With PET-MAD-S 1.6 (machine-learned potential), we obtain for Mg₈Te₇O in P3m1 an orientation-averaged phonon thermal conductivity at 300 K of 4.068 W m-1 K-1, a κL (⊥ c, 300 K) of 4.055 W m-1 K-1, a κL along the c axis at 300 K of 4.093 W m-1 K-1 and an isotopically pure lattice thermal conductivity κ_pure at 300 K, averaged over x, y and z of 4.185 W m-1 K-1. Calculations on GaAl2N3 in P63mc (+0.5% biaxial strain in the (0001) plane) with PET-OMat-S (machine-learned potential) yield an orientation-averaged phonon thermal conductivity at 300 K of 129.8 W m-1 K-1, a κL (⊥ c, 300 K) of 151.9 W m-1 K-1, a κL along the c axis at 300 K of 85.45 W m-1 K-1 and an isotopically pure lattice thermal conductivity κ_pure at 300 K, averaged over x, y and z of 135.8 W m-1 K-1. Calculations on sodium yttrium oxide in I4₁/amd with r2SCAN yield an orientation-averaged phonon thermal conductivity at 300 K of 8.618 W m-1 K-1, a κL (⊥ c, 300 K) of 9.224 W m-1 K-1, a κL along the c axis at 300 K of 7.407 W m-1 K-1 and an isotopically pure lattice thermal conductivity κ_pure at 300 K, averaged over x, y and z of 8.620 W m-1 K-1. Calculations on CdAsP in I212121 with PBEsol yield an orientation-averaged phonon thermal conductivity at 300 K of 4.016 W m-1 K-1 and an isotopically pure lattice thermal conductivity κ_pure at 300 K, averaged over x, y and z of 4.051 W m-1 K-1.